First-principles data

At the GLLB-SC level, IrTe6Br3 (space group R-3c) (+1.5% uniaxial strain along [0001]) shows a harmonic mean of the directional hole effective masses of 0.617 mₑ.